Calculated properties

crystal, space group, method, crystal density [g cm⁻³], energy relative to the most stable decomposition products [meV atom⁻¹], cohesion energy [eV per atom]
Ba3NiP2, Pnma, r2SCAN+rVV10, 5.24, 101, 4.06